r2SCAN predicts that MgZr2N (No. 160) has an average Bader volume of Mg of 11.1 Å³, an average Bader volume of Zr of 22.2 Å³ and an average Bader volume of N of 12.5 Å³.